DFT results

1. aluminum-doped 3C-SiC (F-43m) with [Al_C] = 4.5×10²⁰ cm⁻³ (0.926% of that sublattice), periodic array of neutral dopants, at the undoped r2SCAN lattice, no spin-orbit coupling: LAK on r2SCAN geometries (remark: not checked against measurements) magnetic moment per dopant 1 μB, magnetic moment on Al 0.14 μB, magnetic moment on Al's neighbors 0.20 μB
2. InGaZnO4 (R3m) with Nb on 25% of the In sites (3.1×10²¹ cm⁻³), crystal with Ga and Zn in separate layers, periodic array of neutral dopants, at the undoped r2SCAN lattice, site symmetry 3m, no spin-orbit coupling: HSE06 on r2SCAN geometries (remark: not checked against measurements; another form is close in energy, and other methods may prefer it; its carriers are neither clearly free nor bound) magnetic moment per dopant 1.77 μB, magnetic moment on Nb 1.25 μB, magnetic moment on Nb's neighbors -0.06 μB